Calculated properties

At the AM05 level, a sheet of Cd3ZnBr8 shows an average electron effective mass of 0.39 m0.